monoclinic Hf₄AuCuAl₆ (C2/m, monoclinic) was studied in DFT-PBEsol, where its unit-cell parameter a equals 8.886 angstrom, its cell length b equals 5.253 angstrom, its lattice parameter c equals 9.092 angstrom, its volumetric mass density equals 9.466 g/cm3, its mean NN distance equals 2.700 angstrom and its conventional-cell β equals 110.1 deg.
Within DFT-PBE, monoclinic Ta₃W₄Ag (Pm, monoclinic) ([010] axis strained uniaxially by +1%) is found to have a unit-cell parameter a of 2.755 angstrom, a cell length b of 4.702 angstrom, a lattice parameter c of 10.59 angstrom, a volumetric mass density of 16.86 g/cm3, a mean NN distance of 2.739 angstrom and a smallest first-neighbour distance of tungsten of 2.691 angstrom.